complex of added Cl and an As dangling bond (back bonds to two Ga and one In) in the vicinity of the Al2O3–In0.5Ga0.5As(110) interface, 1.0 Å inside In0.5Ga0.5As from its lower (110) interface with Al2O3 (interface 2) | r²SCAN (remark: one site in one model; shallow levels aren't counted; a lower structure may be missing; the passivant also bonds to other atoms; a nearby site is lower; a lower state of another sort isn't counted) | stable charge across the gap of In0.5Ga0.5As: 0.00 e